First-principles data

HF attack on a SiF₃-OGe(OH)₃ cluster representing oxidized SiGe with Si–O bond rupture in aqueous medium (3 extra explicit H2O, [etchant] = 1 M, associative pathway) was studied in r2SCAN-D4/SMD//B3LYP-D4 (remark: this method missed its lab check), where its G_rel of the 3rd intermediate (adduct, T = 25 °C, zero at isolated reactants) equals -4.0 kJ mol⁻¹, its ΔG of adduct intermediate IM4 with respect to the separate reactants at 25 °C equals 10.3 kJ mol⁻¹, its Gibbs free energy at 25 °C of the fifth transition structure (breaking Si–O bond) referenced to the infinitely separated reactants equals 13.9 kJ mol⁻¹ and its Gibbs energy ΔG of the post-reactive complex relative to the reactants at infinite separation (25 °C) equals -4.9 kJ mol⁻¹.

Within LAK on r2SCAN geometries, an O atom (bonded to 1 In, 1 Ga and 1 Zn; 3.96 Å from the defect) at an O vacancy holding one H (charge -1; as H on metal; the missing O was bonded to 1 In and 2 Ga; nearest metals Ga at 1.6 Å, In at 2.1 Å, Ga at 2.5 Å, Zn at 3.4 Å and In at 3.5 Å) in amorphous InGaZnO4 of low density (5.53 g/cm³) (remark: such values missed their lab check; a learned potential made the glass; metals trap two of the electrons, and in HSE06 such forms are almost never as stable as charge +1; includes a lasting rearrangement of the glass) is found to have a ¹⁷O quadrupole coupling constant (C_Q) of 4.44 MHz.